Calculated properties

Ag2 O5 Si1 Zn2 (space group P2_1, No. 4) / r2SCAN / formation energy -1.58 eV/atom
Al2 K1 O6 Sb1 (space group Cmcm, No. 63) / r2SCAN / formation energy -2.49 eV/atom
Ga1 In1 Se1 (space group Cmcm, No. 63) / r2SCAN+rVV10 / formation energy -0.31 eV/atom
Mg3 Mo1 N4 (space group P-1, No. 2) / r2SCAN / formation energy -0.69 eV/atom
Ge1 Ni3 S5 (space group Pmn2_1, No. 31) / r2SCAN+rVV10 / formation energy -0.44 eV/atom
MgTa2O5 (space group Cmcm) / r2SCAN / formation energy -2.77 eV/atom
Ag1 Na7 Pd4 Se1 Te7 (space group Cm, No. 8) / r2SCAN+rVV10 / formation energy -0.71 eV/atom
Hg1 Mg1 S4 Zn2 (space group I-4, No. 82) / r2SCAN / formation energy -0.95 eV/atom